Calculated properties

Crystal & Method & Remark & Standard potential E° vs. SHE [V] \\
\hline
electrode reaction [Ni(NH$_{3}$)$_{2}$(H$_{2}$O)$_{4}$]³⁺ + e⁻ ⇄ [Ni(NH$_{3}$)$_{2}$(H$_{2}$O)$_{4}$]²⁺ (aqueous) & LC-ωPBE-D3(BJ)/SMD//B3LYP-D4 with no outer waters and a literature proton hydration energy & the same calculation in ωB97M-V/SMD missed its lab check; the method's mean absolute error on like measurements is 0.44 V & 2.68 \\